Simulation summary

compound & case & functional & remark & core-level C 1s binding-energy shift (relative to C bonded to 2 H and 2 C in gaseous Si(nPr)Cl3) [eV] \\
\hline
amorphous SiO2 with 4.1 OH per nm² & C atom (in C3H7ClSi; bonded to 2 H and 2 C) of the adsorbed product of the step O-H* + O-Si(nPr)Cl2* → (O)2Si(nPr)Cl* + HCl (earlier: Si(nPr)Cl3 binds at O-H and loses Cl as HCl), coverage 0.69 per nm² & PBEsol ΔSCF on r2SCAN+rVV10 geometries & not checked against measurements; one small patch, and a learned potential made the glass; the surface is metastable, as it has a lower form; the product may have lower forms & -0.56 \\